First-principles data

We ran DFT-r2SCAN on HfV2NiSi4 (space group Pm) and found that its mean distance from the V site to its 9 nearest neighbours is 2.644 Å.